DFT results

With r2SCAN, we obtain for the Hf vacancy on Si-terminated C49 HfSi2(021) (unreconstructed surface) (remark: this method missed its lab check on pure metals' adatoms; its lowest form is Si vacancy plus Hf vacancy plus Si adatom; a lower path may exist; a lower form of the defect may exist; another, rearranged cut of this plane is lower; this ideal face wouldn't be stable in equilibrium) a migration barrier across [100] relative to the lowest metastable state on the path of 3.34 eV and an energy of the saddle point for diffusion perpendicular to [100] with respect to the unreconstructed defect of 3.21 eV. With r2SCAN, we obtain for interstitial Os in Os2Al3 [I4/mmm] (remark: this method missed its lab check on diffusion in compounds; its lowest form is Os on Al's site plus Al interstitial; a lower path may exist; uses lower magnetic states in which it wasn't relaxed) a migration barrier along the c axis relative to the lowest metastable state on the path of 0.51 eV and an activated-state energy for defect transport in the c direction, measured from the unreconstructed structure of 0.62 eV.